Compound  System  Theory  Remark  ¹⁷O QCC (C_Q) [MHz]  Quadrupolar asymmetry parameter η_Q
InGaZnO4 in the amorphous phase  O atom (bonded to 1 In and 3 Ga; to 1 In and 2 Ga without the defect; 3.19 Å from the defect) at interstitial H (charge +1; as a hydroxyl; nearest metals Zn at 2.2 Å, Zn at 2.4 Å, In at 2.5 Å, Ga at 2.7 Å and Ga at 2.8 Å)  r2SCAN meta-GGA  such values missed their lab check; a learned potential made the glass; the sign means little, as η is near 1  2.77  0.95